Computed values

r2SCAN run on orthorhombic MoWFe8 (space group Cmmm) finished: mean W–neighbor distance (14 nearest neighbors) = 2.726 Å